Relaxed structures from a DFT study of SiH3(NMe2) adsorbed on zinc-blende ZnS(110), with one H2S for each top Zn, a third of them split into SH and H

They can include metastable forms and reference structures, such as a clean host or a free molecule. Learned potentials proposed many of the starting structures, and made any amorphous part.

A slab (C2H21NS36SiZn30), relaxed in r2SCAN+rVV10 with the first 24 atoms held:
91
Lattice="11.3905 0 0 0 10.7391 0 0 0 31" pbc="T T F"
S 1.895 3.932 5.009
S 5.694 3.935 5.002
S 9.492 3.94 5
S 1.895 9.301 5.009
S 5.688 9.309 5
S 9.487 9.304 5.002
Zn 0.001 4.998 5.58
Zn 3.793 4.993 5.576
Zn 7.592 4.996 5.572
Zn 3.789 10.368 5.58
Zn 7.589 10.366 5.572
Zn 11.387 10.363 5.576
Zn 5.689 2.686 6.943
Zn 9.492 2.686 6.937
Zn 5.689 8.055 6.937
Zn 9.491 8.056 6.943
Zn 1.89 2.691 6.958
Zn 1.901 8.06 6.958
S 3.791 1.343 7.074
S 7.591 1.341 7.067
S 11.386 1.336 7.069
S -0.001 6.712 7.073
S 3.794 6.706 7.069
S 7.59 6.71 7.067
S 1.897 3.993 8.935
S 5.703 4.013 8.901
S 9.494 3.993 8.921
S 1.88 9.39 8.903
S 5.689 9.372 8.912
S 9.49 9.361 8.924
Zn 11.361 0.004 8.99
Zn 0 5.35 8.98
Zn 3.786 5.35 8.981
Zn 7.614 5.358 8.967
Zn 3.797 10.721 8.979
Zn 7.595 10.717 8.973
Zn 5.693 2.61 10.734
Zn 1.893 8.001 10.743
S 7.586 6.738 10.823
S 3.783 1.336 10.855
S 7.604 1.31 10.872
S 11.38 1.339 10.869
Zn 1.885 2.725 10.905
Zn 9.481 2.711 10.874
S 0.001 6.67 10.888
S 3.799 6.714 10.854
Zn 5.684 8.11 10.869
Zn 9.52 8.076 10.87
S 5.61 4.147 12.56
Zn 11.361 5.123 12.649
Zn 7.675 5.344 12.634
S 1.955 9.532 12.574
Zn 7.682 10.555 12.664
Zn 11.24 0.03 12.785
Zn 4.004 0.1 12.806
S 9.414 3.931 12.834
Zn 3.545 5.438 12.787
S 5.745 9.331 12.821
S 1.873 3.899 12.87
S 9.545 9.233 12.854
H 5.492 3.308 13.615
H 2.083 8.647 13.586
H 6.857 7.816 13.983
H 8.433 2.321 14.089
H 10.843 7.654 14.099
H 4.269 7.743 14.152
H 0.757 2.214 14.29
H 6.552 1.698 14.538
S 7.413 6.73 14.633
H 1.257 6.837 14.588
S 7.822 1.236 14.676
S 4.046 1.344 14.736
S 11.255 1.28 14.698
S 11.316 6.528 14.712
S 3.629 6.691 14.713
H 6.168 6.278 14.947
H 4.859 0.456 15.339
H 1.164 0.309 15.952
H 1.677 8.649 15.973
H 3.121 9.677 16.056
H 10.445 9.387 16.301
C 2.232 9.351 16.592
N 1.384 10.54 16.874
H 3.027 1.023 17.335
Si 11.093 10.079 17.427
H 2.505 8.863 17.527
C 2.057 0.779 17.765
H 1.451 1.682 17.811
H 10.422 0.575 17.864
H 11.345 9.172 18.571
H 2.17 0.348 18.76

A slab (C2H21NS36SiZn30), relaxed in r2SCAN+rVV10 with the first 24 atoms held:
91
Lattice="11.3905 0 0 0 10.7391 0 0 0 31" pbc="T T F"
S 1.895 3.932 5.009
S 5.694 3.935 5.002
S 9.492 3.94 5
S 1.895 9.301 5.009
S 5.688 9.309 5
S 9.487 9.304 5.002
Zn 0.001 4.998 5.58
Zn 3.793 4.993 5.576
Zn 7.592 4.996 5.572
Zn 3.789 10.368 5.58
Zn 7.589 10.366 5.572
Zn 11.387 10.363 5.576
Zn 5.689 2.686 6.943
Zn 9.492 2.686 6.937
Zn 5.689 8.055 6.937
Zn 9.491 8.056 6.943
Zn 1.89 2.691 6.958
Zn 1.901 8.06 6.958
S 3.791 1.343 7.074
S 7.591 1.341 7.067
S 11.386 1.336 7.069
S -0.001 6.712 7.073
S 3.794 6.706 7.069
S 7.59 6.71 7.067
S 1.897 3.99 8.941
S 5.707 4.018 8.899
S 9.494 3.986 8.921
S 1.878 9.402 8.88
S 5.686 9.368 8.916
S 9.489 9.367 8.924
Zn 11.358 0.017 9.007
Zn -0.001 5.344 8.974
Zn 3.787 5.347 8.983
Zn 7.619 5.359 8.967
Zn 3.799 10.725 8.978
Zn 7.589 10.718 8.976
Zn 5.693 2.632 10.743
Zn 1.893 8.003 10.701
S 3.788 1.352 10.841
S 7.593 6.736 10.826
S 7.588 1.302 10.881
S 11.382 1.326 10.91
Zn 1.879 2.724 10.916
Zn 9.476 2.681 10.86
S 0.003 6.667 10.878
S 3.799 6.716 10.859
Zn 5.691 8.111 10.877
Zn 9.528 8.083 10.87
S 1.989 9.545 12.496
S 5.592 4.175 12.58
Zn 11.334 5.098 12.616
Zn 7.682 5.326 12.624
Zn 7.705 10.548 12.683
Zn 4.026 0.123 12.796
S 9.404 3.894 12.82
Zn 3.506 5.436 12.78
S 5.753 9.332 12.832
Zn 11.28 0.023 12.864
S 1.856 3.9 12.889
S 9.567 9.226 12.857
H 2.11 8.627 13.472
H 5.445 3.296 13.609
H 6.88 7.806 13.991
H 8.543 2.272 14.102
H 10.715 7.578 14.145
H 4.411 7.719 14.093
H 0.846 2.077 14.442
H 6.637 1.751 14.501
H 1.118 6.783 14.571
S 7.511 6.75 14.619
S 7.872 1.221 14.688
S 4.086 1.455 14.661
S 11.208 6.427 14.704
S 3.687 6.766 14.731
S 0.014 1.102 14.866
H 6.322 6.248 15.03
H 4.916 0.609 15.296
H 1.45 8.678 15.315
H 3.856 9.413 15.852
Si 2.574 8.816 16.243
H 1.46 0.198 16.255
H 11.284 9.399 17.069
N 1.778 10.338 17.066
H 3.515 0.74 17.349
H 2.587 7.898 17.4
C 0.524 9.961 17.758
C 2.666 0.396 17.936
H 11.383 0.122 18.064
H 2.123 1.26 18.32
H 0.761 9.347 18.626
H 3.004 10.518 18.769

A slab (C2H21NS36SiZn30), relaxed in r2SCAN+rVV10 with the first 24 atoms held:
91
Lattice="11.3905 0 0 0 10.7391 0 0 0 31" pbc="T T F"
S 1.895 3.932 5.009
S 5.694 3.935 5.002
S 9.492 3.94 5
S 1.895 9.301 5.009
S 5.688 9.309 5
S 9.487 9.304 5.002
Zn 0.001 4.998 5.58
Zn 3.793 4.993 5.576
Zn 7.592 4.996 5.572
Zn 3.789 10.368 5.58
Zn 7.589 10.366 5.572
Zn 11.387 10.363 5.576
Zn 5.689 2.686 6.943
Zn 9.492 2.686 6.937
Zn 5.689 8.055 6.937
Zn 9.491 8.056 6.943
Zn 1.89 2.691 6.958
Zn 1.901 8.06 6.958
S 3.791 1.343 7.074
S 7.591 1.341 7.067
S 11.386 1.336 7.069
S -0.001 6.712 7.073
S 3.794 6.706 7.069
S 7.59 6.71 7.067
S 1.896 4.002 8.92
S 5.707 4.013 8.905
S 9.493 3.993 8.921
S 1.883 9.389 8.905
S 5.693 9.366 8.912
S 9.486 9.363 8.926
Zn 3.791 5.349 8.98
Zn 7.616 5.365 8.976
Zn 11.385 5.354 8.982
Zn 3.803 10.718 8.979
Zn 7.592 10.721 8.976
Zn 11.361 10.736 8.982
Zn 5.69 2.614 10.743
Zn 1.898 7.985 10.736
S 7.599 6.727 10.848
S 3.786 1.329 10.856
S 7.6 1.312 10.877
S 11.383 1.351 10.855
Zn 1.9 2.728 10.873
Zn 9.471 2.718 10.876
S 3.804 6.703 10.855
S 11.38 6.684 10.881
Zn 5.689 8.097 10.867
Zn 9.514 8.094 10.884
S 5.61 4.143 12.577
S 1.971 9.511 12.572
Zn 11.347 5.17 12.663
Zn 7.682 5.328 12.671
Zn 7.658 10.56 12.673
Zn 11.296 10.716 12.709
Zn 4.024 0.098 12.819
S 1.865 3.932 12.814
Zn 3.555 5.471 12.826
S 5.743 9.314 12.812
S 9.431 3.905 12.852
S 9.552 9.274 12.867
H 5.523 3.312 13.639
H 2.059 8.645 13.607
H 0.711 2.443 13.927
H 6.865 7.793 13.998
H 8.195 2.3 14.179
H 10.819 7.616 14.207
H 4.239 7.767 14.183
S 0.137 1.413 14.644
S 7.697 1.157 14.735
S 3.96 1.372 14.708
H 6.377 1.522 14.655
S 11.288 6.456 14.744
S 3.6 6.712 14.735
S 7.418 6.715 14.658
H 1.219 6.822 14.716
H 1.372 0.993 15.019
H 6.174 6.273 14.987
H 4.42 0.383 15.497
H 1.212 9.191 15.622
H 10.116 9.384 15.846
C 1.29 9.37 16.704
C 10.273 9.542 16.922
H 2.232 9.893 16.883
H 1.346 8.385 17.188
N 0.17 10.162 17.163
H 9.469 10.188 17.28
H 10.178 8.566 17.417
H 1.614 1.392 18.014
H 10.573 1.528 18.297
Si 0.374 0.647 18.351
H 0.512 0.153 19.754

A slab (C2H21NS36SiZn30), relaxed in r2SCAN+rVV10 with the first 24 atoms held:
91
Lattice="11.3905 0 0 0 10.7391 0 0 0 31" pbc="T T F"
S 1.895 3.932 5.009
S 5.694 3.935 5.002
S 9.492 3.94 5
S 1.895 9.301 5.009
S 5.688 9.309 5
S 9.487 9.304 5.002
Zn 0.001 4.998 5.58
Zn 3.793 4.993 5.576
Zn 7.592 4.996 5.572
Zn 3.789 10.368 5.58
Zn 7.589 10.366 5.572
Zn 11.387 10.363 5.576
Zn 5.689 2.686 6.943
Zn 9.492 2.686 6.937
Zn 5.689 8.055 6.937
Zn 9.491 8.056 6.943
Zn 1.89 2.691 6.958
Zn 1.901 8.06 6.958
S 3.791 1.343 7.074
S 7.591 1.341 7.067
S 11.386 1.336 7.069
S -0.001 6.712 7.073
S 3.794 6.706 7.069
S 7.59 6.71 7.067
S 1.893 3.997 8.927
S 5.706 4.016 8.9
S 9.493 3.994 8.921
S 1.879 9.386 8.909
S 5.691 9.368 8.91
S 9.492 9.36 8.93
Zn 11.361 0.003 8.989
Zn 3.786 5.349 8.98
Zn 7.616 5.365 8.973
Zn 11.386 5.355 8.985
Zn 3.798 10.714 8.974
Zn 7.596 10.713 8.969
Zn 5.692 2.609 10.731
Zn 1.889 7.981 10.742
S 3.786 1.33 10.844
S 7.593 6.745 10.832
S 7.603 1.31 10.865
S 11.382 1.348 10.867
Zn 1.898 2.733 10.894
Zn 9.474 2.718 10.876
S 3.8 6.706 10.854
S 11.382 6.666 10.9
Zn 5.679 8.104 10.867
Zn 9.523 8.088 10.889
S 5.616 4.146 12.553
Zn 7.677 5.345 12.643
S 1.962 9.52 12.575
Zn 7.654 10.555 12.65
Zn 11.372 5.104 12.664
Zn 11.282 10.725 12.733
Zn 4.013 0.109 12.804
S 9.41 3.92 12.842
Zn 3.536 5.435 12.796
S 5.733 9.323 12.817
S 1.881 3.884 12.858
S 9.543 9.268 12.878
H 5.537 3.328 13.624
H 2.043 8.673 13.623
H 6.868 7.809 13.992
H 8.206 2.349 14.1
H 10.914 7.61 14.118
H 4.226 7.743 14.176
H 6.378 1.567 14.622
S 7.4 6.717 14.646
S 7.703 1.215 14.685
S 0.062 1.384 14.658
S 3.958 1.41 14.684
H 1.416 1.528 14.654
S 11.339 6.467 14.721
S 3.637 6.659 14.728
H 1.289 6.778 14.676
H 6.139 6.287 14.944
H 4.355 0.407 15.49
H 0.095 0.443 15.753
H 1.728 8.905 15.835
H 10.347 8.801 16.139
H 9.388 10.233 16.521
C 10.165 9.563 16.897
Si 1.492 9.41 17.203
N -0.001 10.325 17.156
H 2.557 10.349 17.619
H 10.399 1.322 17.784
H 9.793 9.072 17.804
C 11.176 0.642 18.145
H 1.415 8.265 18.149
H 0.702 1.214 18.286
H 10.856 0.238 19.113

A slab (C2H21NS36SiZn30), relaxed in r2SCAN+rVV10 with the first 24 atoms held:
91
Lattice="11.3905 0 0 0 10.7391 0 0 0 31" pbc="T T F"
S 1.895 3.932 5.009
S 5.694 3.935 5.002
S 9.492 3.94 5
S 1.895 9.301 5.009
S 5.688 9.309 5
S 9.487 9.304 5.002
Zn 0.001 4.998 5.58
Zn 3.793 4.993 5.576
Zn 7.592 4.996 5.572
Zn 3.789 10.368 5.58
Zn 7.589 10.366 5.572
Zn 11.387 10.363 5.576
Zn 5.689 2.686 6.943
Zn 9.492 2.686 6.937
Zn 5.689 8.055 6.937
Zn 9.491 8.056 6.943
Zn 1.89 2.691 6.958
Zn 1.901 8.06 6.958
S 3.791 1.343 7.074
S 7.591 1.341 7.067
S 11.386 1.336 7.069
S -0.001 6.712 7.073
S 3.794 6.706 7.069
S 7.59 6.71 7.067
S 1.896 3.994 8.935
S 5.704 4.013 8.899
S 9.494 3.993 8.921
S 1.879 9.391 8.902
S 5.69 9.372 8.913
S 9.491 9.362 8.923
Zn 11.361 0.007 8.994
Zn -0.001 5.35 8.98
Zn 3.786 5.349 8.98
Zn 7.614 5.359 8.968
Zn 3.797 10.72 8.976
Zn 7.596 10.718 8.974
Zn 5.694 2.611 10.732
Zn 1.894 7.995 10.736
S 3.781 1.341 10.847
S 7.588 6.736 10.826
S 7.605 1.314 10.871
S 11.382 1.336 10.879
Zn 1.881 2.73 10.907
Zn 9.486 2.712 10.875
S 0 6.669 10.887
S 3.803 6.714 10.852
Zn 5.687 8.111 10.872
Zn 9.521 8.078 10.87
S 5.611 4.149 12.557
Zn 7.68 5.341 12.638
S 1.955 9.52 12.566
Zn 11.367 5.135 12.661
Zn 7.683 10.56 12.663
Zn 11.245 0.022 12.798
Zn 3.988 0.089 12.783
S 9.424 3.932 12.837
Zn 3.546 5.445 12.789
S 5.744 9.34 12.822
S 1.877 3.905 12.873
S 9.542 9.235 12.852
H 5.483 3.313 13.613
H 2.091 8.641 13.583
H 6.87 7.813 13.988
H 8.494 2.317 14.082
H 10.835 7.67 14.111
H 4.282 7.742 14.155
H 0.776 2.191 14.259
H 6.604 1.758 14.518
S 7.412 6.723 14.638
H 1.25 6.864 14.609
S 7.849 1.25 14.672
S 11.322 1.242 14.727
S 4.029 1.339 14.721
S 11.312 6.542 14.721
S 3.635 6.695 14.715
H 6.161 6.28 14.942
H 4.904 0.486 15.284
H 3.151 9.656 15.873
H 1.256 0.408 15.976
H 1.615 8.778 16.042
C 2.325 9.434 16.543
N 1.632 10.703 16.895
H 11.124 9.809 17.039
H 2.34 2.539 17.163
H 2.689 8.943 17.445
H 4.092 0.814 17.651
Si 2.682 1.221 17.719
C 0.384 10.427 17.659
H 11.268 0.627 17.871
H 0.628 9.911 18.585
H 2.227 1.128 19.13

A slab (C2H21NS36SiZn30), relaxed in r2SCAN+rVV10 with the first 24 atoms held:
91
Lattice="11.3905 0 0 0 10.7391 0 0 0 31" pbc="T T F"
S 1.895 3.932 5.009
S 5.694 3.935 5.002
S 9.492 3.94 5
S 1.895 9.301 5.009
S 5.688 9.309 5
S 9.487 9.304 5.002
Zn 0.001 4.998 5.58
Zn 3.793 4.993 5.576
Zn 7.592 4.996 5.572
Zn 3.789 10.368 5.58
Zn 7.589 10.366 5.572
Zn 11.387 10.363 5.576
Zn 5.689 2.686 6.943
Zn 9.492 2.686 6.937
Zn 5.689 8.055 6.937
Zn 9.491 8.056 6.943
Zn 1.89 2.691 6.958
Zn 1.901 8.06 6.958
S 3.791 1.343 7.074
S 7.591 1.341 7.067
S 11.386 1.336 7.069
S -0.001 6.712 7.073
S 3.794 6.706 7.069
S 7.59 6.71 7.067
S 1.887 4 8.933
S 5.7 4.017 8.892
S 9.484 3.991 8.92
S 1.896 9.382 8.914
S 5.689 9.367 8.915
S 9.492 9.368 8.92
Zn 3.786 5.346 8.979
Zn 7.609 5.362 8.965
Zn 11.371 5.351 8.979
Zn 3.808 10.729 8.99
Zn 7.593 10.723 8.983
Zn 11.371 10.732 8.979
Zn 5.724 2.632 10.733
Zn 1.902 7.947 10.729
S 11.382 1.355 10.849
S 7.587 6.745 10.815
S 3.802 1.348 10.872
S 7.598 1.303 10.874
Zn 1.904 2.722 10.886
Zn 9.458 2.707 10.872
S 3.811 6.662 10.884
S 11.36 6.694 10.871
Zn 5.674 8.109 10.876
Zn 9.482 8.123 10.889
S 1.901 9.488 12.536
S 5.68 4.1 12.619
Zn 11.386 5.183 12.636
Zn 7.696 5.339 12.617
Zn 11.251 10.701 12.678
Zn 3.964 0.062 12.794
S 9.468 3.95 12.825
Zn 3.581 5.409 12.848
S 5.684 9.303 12.828
Zn 7.53 10.712 12.84
S 1.871 3.896 12.86
S 9.454 9.339 12.853
H 5.96 3.116 13.538
H 2.006 8.687 13.617
H 0.898 2.244 14.122
H 6.591 7.65 14.051
H 8.524 7.686 14.101
H 10.937 7.723 14.129
H 8.204 2.327 14.196
H 4.245 7.742 14.202
H 10.344 2.104 14.273
S 7.31 1.413 14.632
S 7.564 6.814 14.56
S 0.012 1.343 14.658
S 11.344 6.558 14.701
S 3.58 6.694 14.742
H 1.301 6.859 14.679
S 3.518 1.051 14.811
H 4.016 0.009 15.501
H 5.521 4.901 15.613
H 5.201 2.466 15.746
H 2.793 3.939 15.699
H 6.994 3.948 15.982
C 6.021 4.272 16.351
N 5.193 3.058 16.605
Si 3.425 3.472 16.94
H 6.128 4.829 17.28
H 6.818 2.014 17.434
H 2.815 2.289 17.571
H 5.227 1.287 17.747
C 5.78 2.222 17.686
H 3.579 4.556 17.94
H 5.71 2.763 18.63

A slab (C2H21NS36SiZn30), relaxed in r2SCAN+rVV10 with the first 24 atoms held:
91
Lattice="11.3905 0 0 0 10.7391 0 0 0 31" pbc="T T F"
S 1.895 3.932 5.009
S 5.694 3.935 5.002
S 9.492 3.94 5
S 1.895 9.301 5.009
S 5.688 9.309 5
S 9.487 9.304 5.002
Zn 0.001 4.998 5.58
Zn 3.793 4.993 5.576
Zn 7.592 4.996 5.572
Zn 3.789 10.368 5.58
Zn 7.589 10.366 5.572
Zn 11.387 10.363 5.576
Zn 5.689 2.686 6.943
Zn 9.492 2.686 6.937
Zn 5.689 8.055 6.937
Zn 9.491 8.056 6.943
Zn 1.89 2.691 6.958
Zn 1.901 8.06 6.958
S 3.791 1.343 7.074
S 7.591 1.341 7.067
S 11.386 1.336 7.069
S -0.001 6.712 7.073
S 3.794 6.706 7.069
S 7.59 6.71 7.067
S 1.896 4.003 8.931
S 5.713 4.031 8.873
S 9.487 4.005 8.913
S 9.487 9.348 8.935
S 1.877 9.387 8.906
S 5.686 9.354 8.93
Zn 3.792 5.351 8.974
Zn 7.616 5.392 9.007
Zn 11.385 5.357 8.99
Zn 3.801 10.713 8.974
Zn 7.588 10.703 8.963
Zn 11.355 10.731 8.973
Zn 5.7 2.643 10.703
Zn 1.89 7.971 10.727
S 3.781 1.368 10.831
S 11.379 1.374 10.829
S 3.803 6.707 10.842
S 7.587 1.304 10.854
Zn 9.445 2.727 10.857
Zn 1.885 2.766 10.909
S 11.388 6.649 10.916
S 7.592 6.706 10.911
Zn 9.508 8.043 10.88
Zn 5.706 8.091 10.907
S 5.594 4.175 12.499
S 1.986 9.524 12.555
Zn 7.671 10.518 12.615
Zn 11.291 10.677 12.594
Zn 4.04 0.066 12.697
Zn 11.315 5.114 12.718
S 9.386 3.879 12.832
Zn 3.506 5.445 12.784
S 9.566 9.261 12.846
S 1.842 3.882 12.903
Zn 7.682 5.425 12.877
S 5.742 9.327 12.861
H 5.546 3.289 13.505
H 2.135 8.634 13.578
H 8.404 2.304 14.045
H 4.377 7.721 14.149
H 10.505 7.573 14.173
H 6.84 7.505 14.451
H 6.582 1.6 14.559
S 3.464 6.836 14.611
H 1.007 7.021 14.588
S 0.092 1.249 14.686
S 7.859 1.178 14.652
H 1.459 1.296 14.736
S 11.146 6.509 14.746
S 3.827 1.273 14.758
S 7.483 6.413 14.911
H 0.041 0.136 15.444
H 4.346 0.287 15.513
H 5.886 3.257 15.47
H 3.407 3.988 15.465
Si 4.576 3.393 16.123
H 5.402 5.65 16.252
N 5.155 5.002 17.023
H 7.161 4.381 17.147
H 3.227 5.808 17.225
H 4.367 2.59 17.348
C 6.39 4.774 17.806
C 4.096 5.616 17.849
H 6.74 5.715 18.229
H 4.449 6.559 18.268
H 6.176 4.062 18.603
H 3.84 4.931 18.657

A slab (H12S36Zn30), relaxed in r2SCAN+rVV10 with the first 24 atoms held:
78
Lattice="11.3905 0 0 0 10.7391 0 0 0 27" pbc="T T F"
S 1.895 3.932 5.009
S 5.694 3.935 5.002
S 9.492 3.94 5
S 1.895 9.301 5.009
S 5.688 9.309 5
S 9.487 9.304 5.002
Zn 0.001 4.998 5.58
Zn 3.793 4.993 5.576
Zn 7.592 4.996 5.572
Zn 3.789 10.368 5.58
Zn 7.589 10.366 5.572
Zn 11.387 10.363 5.576
Zn 5.689 2.686 6.943
Zn 9.492 2.686 6.937
Zn 5.689 8.055 6.937
Zn 9.491 8.056 6.943
Zn 1.89 2.691 6.958
Zn 1.901 8.06 6.958
S 3.791 1.343 7.074
S 7.591 1.341 7.067
S 11.386 1.336 7.069
S -0.001 6.712 7.073
S 3.794 6.706 7.069
S 7.59 6.71 7.067
S 1.892 4.001 8.922
S 5.704 4.013 8.905
S 9.492 3.994 8.922
S 1.885 9.386 8.911
S 5.694 9.365 8.912
S 9.486 9.364 8.925
Zn 3.787 5.349 8.979
Zn 7.613 5.362 8.972
Zn 11.384 5.356 8.985
Zn 3.805 10.719 8.978
Zn 7.59 10.722 8.978
Zn 11.364 10.732 8.977
Zn 1.897 7.987 10.749
S 3.791 1.333 10.85
S 11.385 1.355 10.842
Zn 5.692 2.624 10.752
S 7.595 6.723 10.84
S 7.597 1.314 10.88
Zn 1.905 2.732 10.879
Zn 9.474 2.715 10.873
S 3.796 6.694 10.857
S 11.381 6.683 10.889
Zn 5.679 8.088 10.864
Zn 9.507 8.085 10.876
S 5.623 4.159 12.59
S 1.96 9.522 12.588
Zn 11.38 5.176 12.682
Zn 7.687 5.337 12.673
Zn 7.611 10.558 12.675
Zn 11.293 10.717 12.683
Zn 4.026 0.094 12.807
S 1.874 3.905 12.836
S 9.448 3.921 12.845
Zn 3.547 5.461 12.832
S 5.716 9.287 12.815
S 9.532 9.296 12.847
H 2.034 8.677 13.642
H 5.548 3.341 13.663
H 1.065 2.198 14.142
H 6.567 7.575 14.118
H 10.513 2.22 14.236
H 7.964 2.328 14.158
H 8.497 7.577 14.23
H 10.997 7.688 14.16
H 4.159 7.777 14.193
S 0.097 1.361 14.648
S 7.512 6.729 14.643
S 7.583 1.155 14.721
S 3.997 1.418 14.659
H 6.21 1.417 14.661
S 11.37 6.516 14.733
S 3.553 6.699 14.733
H 1.347 6.793 14.709
H 4.271 0.417 15.516
